1. B2NAs, two-dimensional crystal: PBEsol ionization energy 5.2 eV
2. B2NSb, two-dimensional crystal: HSE06 ionization energy 5.0 eV
3. CdBr2, two-dimensional crystal, uniaxial ΔL/L_0 = +1% along the in-plane direction orthogonal to a shortest lattice vector: LDA ionization energy 7.4 eV
4. HfS2, sheet: MS2 ionization energy 6.7 eV